DFT (PBEsol) run on rhombohedral N₈Sc₅Zr₃ (R-3m) finished: phonon-limited resistivity at 300 K along the best direction = 10.63 μΩ cm, ratio of the highest to the lowest resistivity by direction = 1.01, phonon-limited resistivity at 77 K by Ziman's formula = 0.42 μΩ cm, rise of the phonon-limited resistivity with temperature at 300 K = 0.507 % per K, Drude lifetime of the electrons at 300 K = 13.1 fs, plasma energy in PBEsol = 5.91 eV